crystal	system	functional	remark	reaction enthalpy at 298 K [eV]
reaction Rh(MeCp)(chd)(g) + 11/2 O3(g) → Rh(s) + C6H6(g) + 6 CO2(g) + 9/2 H2O(g)	chd: 1,3-cyclohexadiene	ωB97M-V with measured sublimation enthalpies	this method missed its lab check	-47.06